We ran r²SCAN on a Zn atom (neighbours O at 1.94, 2.07 and 2.08 Å; nearest metal In at 2.82 Å; 1.66 Å from the defect) with the most spin in its sphere at an O vacancy holding one H (charge 0; as H on metal; the missing O was bonded to 1 In, 1 Ga and 1 Zn; nearest metals Zn at 1.7 Å, In at 2.1 Å, Ga at 2.5 Å, Zn at 3.2 Å and Zn at 3.5 Å) in amorphous InGaZnO4 (cooled at 270 K/ps) (remark: not checked against measurements; a learned potential made the glass; the isotropic part lacks core polarization; this form is never the stable one in HSE06) and found that its zinc-67 isotropic hyperfine constant is 401 MHz, its ⁶⁷Zn hyperfine tensor eigenvalue closest to zero is 390 MHz, its ⁶⁷Zn HFC tensor principal value of intermediate magnitude is 392 MHz and its ⁶⁷Zn HFC tensor principal value of greatest magnitude is 421 MHz.